[r2SCAN+rVV10] a-SiO₂ slab with 4.1 surface OH per nm², reaction O-H* + MoO2Cl2 → O-MoO2Cl* + HCl at a full inhibitor layer of pyridine (bound by pyridine → pyridine*; 2.1 per nm²), less one molecule per cell,, 1.45 nm² supercell (remark: one patch of a glass that a learned potential made; the slab has a lower form): atoms-in-molecules (AIM) charge of the reacting O atom at the transition state = -1.42 e, atoms-in-molecules (AIM) charge of the reacting H atom at the transition state = 0.51 e, atoms-in-molecules (AIM) charge of the reacting Mo atom at the transition state = 2.59 e, atoms-in-molecules (AIM) charge of the reacting Cl atom at the transition state = -0.56 e
[r2SCAN+rVV10] monoclinic HfO₂(001) with 7.6 bridging OH nm⁻², etch step *Hf + *OH + HI(g) → *Hf-I + H2O(g) (HI turning OH into H2O), 1.06 nm² surface cell: atomic charge of the reacting O atom at the transition state from Bader analysis = -1.25 e, atomic charge of the reacting I atom at the transition state from Bader analysis = -0.22 e, atomic charge of the reacting H atom at the transition state from Bader analysis = 0.18 e
[r2SCAN+rVV10] unmodified α-Al₂O₃(0001) surface, etch step CF4(g) → CF2 (on 1 O) + 2 F (each on 1 Al) (CF4 breaking its C-F bond), 1.37 nm² surface cell: atomic charge of the reacting O atom at the transition state from Bader analysis = -1.62 e, atomic charge of the reacting Al atom at the transition state from Bader analysis = 2.59 e, atomic charge of the reacting C atom at the transition state from Bader analysis = 2.62 e, atomic charge of the reacting F atom at the transition state from Bader analysis = -0.85 e